Computed values

| Compound | Symmetry | System | Theory | Remark | Result |
|---|---|---|---|---|---|
| bare rutile TiO2(110) | - | ordered monolayer of the phosphonic acid C6H6F9O3P (R-PO(OH)2 → RPO3H* + H*, R = 1H,1H,2H,2H-perfluorohexyl, H* on a surface anion), 3.49 molecules per nm², 2 per cell | optB88-vdW on rev-vdW-DF2 geometries | not checked against measurements; sensitive to the slab's thickness; protons moved, so the layer isn't quite the equation's product | ΔE_rxn per molecule (vs uncoated surface + gas, negative if favourable) -3.01 eV |
| Si at the Mo/TaN coincidence phase boundary, (110) plane of Mo against the N-terminated (0001) plane of WC-type TaN | - | 1 solute per 1.05 nm², 15:14 surface unit cell match, twist angle 0.4°, TaN strain 1.4% and -0.7% | DFT-PBEsol | the same calculation in r2SCAN missed its lab check; an idealized interface, with no sites tried inside the TaN; the fracture surfaces are metastable | Rice-Wang strengthening energy per solute atom (positive = strengthening, negative = embrittling), solute remaining on the TaN surface -0.97 eV |
| HCl attack on a Hf(OH)F₂-OHf(OH)₃ cluster representing HfO₂ with Hf–O bond rupture in aqueous medium | - | with 3 extra waters treated explicitly, 1 mol L⁻¹ preassembled etchant, metal first coordinates the incoming group | r²SCAN-D4/SMD//B3LYP-D4 | this method missed its lab check; includes the metal's uptake of water; the metal may hold too few waters; forms with a further bridge, which can be much lower, were left out | free energy of the pre-reaction complex with respect to the isolated reactants at 25 °C -112.9 kJ/mol; ΔG of TS1 for Hf-Cl bond formation at 25 °C with respect to the separate reactants -93.1 kJ/mol; free energy at 25 °C of the intermediate with the bond unbroken and a new non-aqua ligand on the metal centre, relative to the isolated reactants -142.5 kJ/mol; relative free energy of TS2 at 25 °C (Hf-O cleavage, separated reactants taken as zero) -80.6 kJ/mol; ΔG of the product complex vs. separated reactants (25 °C) -100.1 kJ/mol |
| OH-terminated α-cristobalite SiO₂(101) with 4.9 OH nm⁻² as single silanols | - | reaction O-H* + ScCp3 → O-Sc(C5H5)2* + CpH (first ligand exchange), calculated in a cell of 1.63 square nanometers | r²SCAN+rVV10 | - | pre-reaction HOMO level of the slab relative to E_vac -8.31 eV; E_LUMO of the slab vs. vacuum (before the step) -1.60 eV; E_HOMO − E_vac of the slab after the reaction step with any gaseous product removed -5.64 eV; position of the reacted slab's lowest empty electronic state relative to E_vac after release of any product gas -2.33 eV |
| Ge(100)-(2×1) with two H atoms per dimer, one at each end | - | C atom (in C6H18N3Ti; bonded to 3 H and N; one of 6 alike) of the adsorbed product of the step Ge-H* + Ti(NMe2)4 → Ge-Ti(NMe2)3* + HNMe2, surface coverage 0.78 nm⁻² | r²SCAN ΔSCF on r²SCAN+rVV10 geometries | not checked against measurements; the product may have lower forms | carbon 1s core-level binding-energy shift relative to C bonded to 3 H and N in gaseous Ti[N(CH3)2]4, mean of 8 atoms of this kind 0.05 eV; initial-state part of the C 1s shift (relative to C bonded to 3 H and N in gaseous Ti(NMe2)4, a mean over 8 such atoms) 1.11 eV; final-state (screening) part of the C 1s shift (relative to C bonded to 3 H and N in gaseous Ti(NMe2)4, a mean over 8 such atoms) -1.06 eV |
| near-interface oxygen vacancy in a-Al₂O₃/a-SiO₂ | - | within non-crystalline Al₂O₃, 0.5 Å from interface no. 2 | TASK | one site in one model; includes a wider rearrangement of the stack; a lower structure may be missing; the same calculation in HSE06 missed its lab check | thermodynamic charge-state transition energy (+2/0) measured from the valence band top of amorphous Al₂O₃ 3.11 eV |
| TiN(001)/monoclinic HfO₂(010)/TiN(001) capacitor | - | Si on Ti's site (0.5 Å outside the electrode's outer plane; nearest its centre are Si at 0.0 Å, O at 1.7 Å and N at 1.8 Å) in a stack | PBEsol on r²SCAN geometries | atoms' shifts narrowly missed their lab check; one small model of the interface; the stack has a lower, rebuilt form | change in initial-state Hf 4f binding energy caused by the defect at one atom 3.3 Å from its centre 0.24 eV; change in initial-state Hf 4f binding energy caused by the defect at one atom 3.4 Å from its centre 0.12 eV |
| a free-standing (10-10) film of 6 cation layers cut from wurtzite (P63mc) GaN | - | 2×1 cell, bare | r²SCAN+rVV10 | not checked against measurements; the k-mesh can miss a band edge | ionisation energy I (mean of top and bottom faces) 5.92 eV; E_vac − E_CBM averaged over both faces 3.95 eV; calculated E_gap (counting any surface states) 1.97 eV |
| reaction TiCpCl3* → Ti(cyclo[CCHCHCHCH])Cl3* + H* on Si-terminated C54-TiSi2(111) precovered with 3.7 N(CH3)2 per nm² | - | 1.36 nm² of surface per periodic cell | harmonic transition-state theory on RPBE//rev-vdW-DF2 | the layer rearranges into a higher form than its reference, and a lower one may exist; may be too fast, as any rise to the separated fragments isn't counted; the reactant is unbound in this method, so this means little | lg(k_fwd/s⁻¹) at 200 °C -23.9; lg(k_fwd/s⁻¹) at 300 °C -17.6; lg(k_fwd/s⁻¹) at 400 °C -13.2 |
| HfN | Fm-3m, #225 | beryllium-on-hafnium substitution | DFT-r2SCAN | not checked against measurements | dissolution energy of Be with elemental bulk Be and Hf as reference states 2.33 eV |
| amorphous Ga-Zn mixed oxide with a molar Ga-to-Zn ratio of 2:1 | - | O atom (neighbours Ga at 1.80 Å (which has 4 O), Ga at 1.81 Å (4 O), Zn at 1.94 Å (4 O); 2.79 Å from the defect) at an O vacancy (charge +2; the missing O was bonded to 2 Ga and 1 Zn; nearest metals Zn at 2.2 Å, Ga at 2.7 Å, Ga at 3.3 Å, Ga at 3.5 Å and Zn at 3.5 Å), smeared by 1 eV, energy axis anchored to the peak position measured for ZnO | LAK with a full core hole on r²SCAN geometries | not checked against measurements; a learned potential made the glass | absolute height of the 1st of 3 peaks in the oxygen K-edge absorption spectrum 0.96 Mb; oxygen K-edge photoabsorption cross section at peak 2 of 3 1.15 Mb; σ_peak (O K-edge XAS, peak 3 of 3) 0.51 Mb |
| PtAl₂ | Fm-3m, #225 | cadmium-on-platinum substitution, chemical potentials bounded by the elemental phases or spontaneous vacancy formation, competing compounds not considered | RPBE on r²SCAN geometries | not checked against measurements | dissolution energy of Cd from bulk Cd (Pt-rich) 3.23 eV; dissolution energy of Cd from bulk Cd (Al-rich) 0.59 eV |
| cubic La₂O₃ | Ia-3, #206 | tantalum interstitial, under the most favourable growth conditions for the dopant, Δμ_Ta = 0 eV relative to the elemental phase | r²SCAN with HSE06 band edges | a lower state may be missing; not checked against measurements | formation energy (charge +3, Fermi level at VBM) -6.41 eV; formation energy (charge +2, Fermi level at VBM) -3.03 eV; formation energy (charge +1, Fermi level at VBM) 0.97 eV; formation energy (charge 0, Fermi level at VBM) 5.17 eV; formation energy (charge -1, Fermi level at VBM) 9.55 eV |
| h-BN | - | carbon-on-boron substitution, net magnetization 1 μB (q = 0), 0 μB (q = -1) | DFT-HSE06 | such values missed their lab check | structural relaxation energy of the q = 0 state from the atomic positions of the q = -1 state 0.89 eV; Huang–Rhys factor in charge state 0, starting from the geometry of charge state -1 28; energy of the effective phonon mode at charge 0, 1D configuration coordinate for the 0/-1 transition 28 meV; structural relaxation energy of the q = -1 state from the atomic positions of the q = 0 state 0.53 eV; Huang–Rhys factor in charge state -1, starting from the geometry of charge state 0 9.0; energy of the effective phonon mode at charge -1, 1D configuration coordinate for the 0/-1 transition 49 meV |
| an α-In2Se3-type monolayer of In2S2Se (S-In-S-In-Se from the bottom) | - | relaxed from a polar start, fourfold metal below and sixfold above | DFT-r2SCAN | not checked against measurements; another form is lower than the polar one | lattice const. 3.950 Å; out-of-plane distance Δz between the two surface atomic planes 6.44 Å; height of the middle anion above the metals' mean 0.391 Å; 2D polarization Pz (+z upward, normal to the layers) -12.46 pC/m; out-of-plane electrostatic potential difference Δφ, vacuum above minus below -1.408 V |
| the gas-phase dissociation Se(NHMe)(NEtMe) → Se(NEtMe) + NHMe | - | - | r²SCAN-D4//ωB97X-D3(BJ) | not checked against measurements | energy required to break the bond at T = 0 K 1.76 eV |